Ga3InNSb3 (space group P3m1, no. 156)
functional: r2SCAN
density of states within about 0.2 eV of the Fermi level: 0.197 states/eV per atom

Na3SbCo2O6 (space group C2/m), spins parallel
functional: r2SCAN
net magnetic moment: 0.5 μB/atom